{"compound": "Ir4NbV3", "space_group": "#139", "method": "DFT-HSE06", "E_form [eV per atom]": -0.58}
{"compound": "Cs4OI2", "space_group": "I4/mmm", "method": "DFT-r2SCAN", "E_form [eV per atom]": -1.59}